Formula; Case; Functional; Remark; Result
Lu-substituted wurtzite GaN (33.3% cation-site substitution); (0001) film at -3% biaxial strain, one quasi-random Ga32Lu16N48 cell; HSE06 on r²SCAN+rVV10 geometries; this method missed its lab check; calculated bandgap (counting any defect levels) 3.40 eV
Hf0.5Zr0.5O2 (polar orthorhombic Pca2₁) doped with Bi on 12.5% of the cation sublattice and charge-balanced by vacancies on 3.12% of O sites; stress-free, one quasi-random Hf14Zr14Bi4O62 cell; HSE06 on r²SCAN+rVV10 geometries; not checked against measurements; calculated bandgap (counting any defect levels) 3.65 eV
Gd:ZrO2 in the antipolar Pbca phase, 6.25 cation% Gd, with compensating V_O on 1.56% of O sites; clamped to the polar phase's (001) plane at -2% biaxial strain, in its own lowest orientation, one quasi-random Zr30Gd2O63 cell; HSE06 on r²SCAN+rVV10 geometries; "not checked against measurements; 4f levels left out"; calculated bandgap (counting any defect levels) 4.95 eV
P42/nmc ZrO2 containing 6.25 cation% Al, 6.25 cation% Sc and compensating vacancies on 3.12% of O sites; stress-free, one quasi-random Zr28Al2Sc2O62 cell; HSE06 on r²SCAN+rVV10 geometries; "not checked against measurements; the tetragonal cell is distorted, and is tetragonal only on average"; calculated bandgap (counting any defect levels) 5.44 eV
Si-doped antipolar orthorhombic ZrO2 (Pbca, 6.25% cation substitution, dopants filling neighboring cation planes one after another, planes normal to the polar-phase b axis); stress-free, Zr30Si2O64 cell; HSE06 on r²SCAN+rVV10 geometries; not checked against measurements; calculated bandgap (counting any defect levels) 5.25 eV
layered hexagonal (held flat) Al0.75Sc0.25N with Y on 8.33% of the cation sites; stress-free, one quasi-random Al32Sc12Y4N48 cell; HSE06 on r²SCAN+rVV10 geometries; this method missed its lab check; calculated bandgap (counting any defect levels) 2.77 eV
α-PbO2-type TiO2 with 2 Sr for Ti and 2 O vacancies in 8 formula units; lowest arrangement found, stress-free, space group P1; HSE06 on r²SCAN+rVV10 geometries; "not checked against measurements; the α-PbO2-type cell is probably only metastable; the α-PbO2-type cell is partly reconstructed; the α-PbO2-type cell's phonons weren't tested"; calculated bandgap 4.40 eV
(111) superlattice composed of the perovskites SrTiO3 and BaTiO3; 3 and 1 cation planes in turn, stress-free, space group Cm; DD-PBE0 on r²SCAN+rVV10 geometries; not checked against measurements; calculated bandgap 3.44 eV
Al,Ce-codoped m-Hf0.5Zr0.5O2 (P21/c), 12.5% Al and 6.25% Ce per cation site, compensating V_O on 3.12% of O sites; stress-free, one quasi-random Hf13Zr13Al4Ce2O62 cell; DFT-HSE06; not checked against measurements; calculated bandgap (counting any defect levels) 3.77 eV
rock-salt MgO supercell with 2 of its 16 Mg atoms replaced by Be; one quasi-random cell, (111) film clamped to the lattice of TiN, space group P1; DD-PBE0 on r²SCAN+rVV10 geometries; not checked against measurements; calculated bandgap 7.58 eV
TiO2 (rutile phase, 8-f.u. supercell, 1 Ti replaced with Si); (110) film at 0% biaxial strain, space group C2/m; HSE06 on r²SCAN+rVV10 geometries; "not checked against measurements; for one orientation of the dopants"; calculated bandgap 3.43 eV
rock-salt MgO with 4 Be for Mg in 16 formula units; one quasi-random cell, (111) film at +1% biaxial strain, space group P1; DFT (LDA); "not checked against measurements; for one orientation of the dopants"; calculated bandgap 4.73 eV
4-layer stack of BN in Ab Ca Bc Cb stacking; sites lettered from the bottom, anions in capitals; HSE06 on r²SCAN+rVV10 geometries; not checked against measurements; calculated bandgap 5.55 eV
Pca2₁ ZrO2; (101) film at +3% biaxial strain; HSE06 on r²SCAN+rVV10 geometries; not checked against measurements; calculated bandgap 5.42 eV
perovskite CaTiO3 with 5 Zr for Ti in 8 formula units; one quasi-random cell, stress-free, space group P1; DFT-PBEsol; not checked against measurements; calculated bandgap 3.02 eV
polar orthorhombic (space group No. 29) ZrO2 with Y on 6.25% of cation sites, compensating V_O on 1.56% and uncompensated V_O on 1.56% of O sites; stress-free, one quasi-random Zr30Y2O62 cell; DFT-r2SCAN; not checked against measurements; calculated bandgap (counting any defect levels) 1.52 eV